First-principles data

HSE06+D3 run on C7H4Cl2O (space group P2_1), (001)-plane biaxial strain: -1.5% (remark: doubtful) finished: hole mass (harmonic mean over directions) = 2.624 m_e
r2SCAN run on HfNi4Zn2Ge (space group P4/mmm) finished: density of states within about 0.2 eV of the Fermi level = 0.548 states/eV per atom
PET-MAD-S 1.6 (machine-learned potential) run on YHfGe (space group I4/mmm) finished: formation energy = -0.75 eV/atom
PBEsol run on PuPd2Si2 (space group I4/mmm) finished: volume = 16.6 Å³/atom
SevenNet-0 (machine-learned potential) run on CoPtNi2Al4 (space group P4mm) finished: volume = 12.6 Å³/atom
HSE06 run on indium niobate (space group C2/c) finished: computed band gap = 3.98 eV
SCAN run on InAu2Sb (space group P4/mmm) finished: density of states within about 0.2 eV of the Fermi level = 0.361 states/eV per atom, mean Fermi velocity = 11.40 10⁵ m/s
SevenNet-l3i5+D3(BJ) (machine-learned potential) run on alpha-nitrogen (space group Pa-3) finished: volume = 20.9 Å³/atom
AM05 run on 3C-silver finished: density of states within about 0.2 eV of the Fermi level = 0.263 states/eV per atom, mean Fermi velocity = 14.18 10⁵ m/s
r2SCAN run on Hf3FeIr2 (space group P4/mmm), +2.4% biaxial strain in the (001) plane, other dimensions held (remark: doubtful) finished: density of states within about 0.2 eV of the Fermi level = 0.633 states/eV per atom
SevenNet-l3i5+D3(BJ) (machine-learned potential) run on Te2O2SeS (space group Pm), (001)-plane biaxial strain: -2% (remark: doubtful: it relaxed to a cell whose proportions differ from the given one's by over 8%) finished: volume = 17.5 Å³/atom
PBEsol run on Mn4NiC2As (space group P-6m2), (11-20)-plane biaxial strain: +0.8% finished: lattice constant a = 2.901 Å, lattice constant c = 11.63 Å, density = 7.449 g/cm³, mean distance to the nearest neighbour = 2.090 Å, shortest distance from C to its first shell of neighbours = 1.938 Å, longest distance from C to its first shell of neighbours = 1.985 Å
PBEsol run on B2PAs (space group R3m), +2.4% (10-10) biaxial strain, out-of-plane dimension fixed finished: computed band gap = 0.78 eV
r2SCAN run on ordered AlP0.8Sb0.2 (space group R3m), +0.75% [0001] uniaxial strain finished: volume = 22.2 Å³/atom
PET-OMat-S (machine-learned potential) run on In7Te (space group Fm-3m) finished: volume = 29.0 Å³/atom
HSE12 run on TaNiAgAl (space group F-43m) finished: computed band gap = 0.00 eV
HSE06+D3 run on monoclinic benzene (C6H6), at a pressure of 1.5 GPa (remark: without LO-TO splitting) finished: highest zone-center phonon frequency = 3230 cm-1
HSE06 run on bcc niobium, [110], [001] shear strain component = +1.8% (remark: doubtful: the k-mesh, or the interpolation on it, may be too coarse) finished: energy relative to the unstrained cell = -0.593 meV/atom, shear stress = -0.156 GPa
r2SCAN run on ZrCrSi4C6 (space group Pmm2), -3% [001] uniaxial strain finished: lattice constant a = 3.189 Å, lattice constant b = 3.197 Å, lattice constant c = 13.28 Å, density = 4.016 g/cm³, mean distance to the nearest neighbour = 1.917 Å, shortest distance from Cr to its first shell of neighbours = 1.901 Å
PBEsol run on Ba3Ta2O3S4 (space group P6_3) finished: formation energy = -2.22 eV/atom
PET-OMat-S (machine-learned potential) run on Cd2HgSe2Te (space group Cm) finished: lowest optical phonon at the zone centre (negative if imaginary) = 25.11 cm⁻¹
HSE06 run on LiSc2NbO6 (space group R3) finished: computed smallest direct gap = 5.624 eV, median energy of the optical transitions = 10.01 eV
PET-OMat-S (machine-learned potential) run on Sc4PbAsTe2 (space group P2/m) finished: shear modulus (Hill average) = 33.98 GPa, Young's modulus (Hill average) = 86.56 GPa, Poisson's ratio (Hill average) = 0.274, longitudinal speed of sound in a polycrystal = 4.258 km/s, transverse speed of sound in a polycrystal = 2.376 km/s, elastic Debye temperature = 270.3 K
PBEsol run on La2AuCu (space group Pmc21) finished: formation energy = -0.46 eV/atom
mBEEF run on NaGaTe2 (space group P-4m2) finished: median energy of the optical transitions = 4.710 eV
SevenNet-0 (machine-learned potential) run on Ag2ZnSiO4 (space group I-4) finished: lowest optical phonon at the zone centre (negative if imaginary) = 40.93 cm⁻¹
r2SCAN run on Ti2Rh2MgZn (space group C2/m) finished: mean distance from the Mg site to its 12 nearest neighbours = 2.814 Å
HSE12s run on AuGeSb (space group F-43m), +3% uniaxial strain along [110] finished: computed band gap = 0.00 eV
PBEsol+DMFT run on Mn2Co21B6 (space group Fm-3m) finished: largest lasting moment of a d shell in the paramagnet = 3.018 μB, largest instantaneous moment of a d shell = 3.341 μB
PBEsol run on BaTi2TlO6 (space group Cm) finished: volume = 15.3 Å³/atom
MACE-MPA-0 (machine-learned potential) run on Re3HfS4Te4 (space group R3m) finished: shear modulus (Hill average) = 24.88 GPa, Young's modulus (Hill average) = 65.57 GPa, elastic constant C11 = 114.3 GPa, elastic constant C12 = 49.00 GPa, elastic constant C13 = 35.91 GPa, elastic constant C33 = 81.63 GPa
PBEsol+DMFT run on Ni2Cu7 (space group Immm) finished: computed band gap = 0.00 eV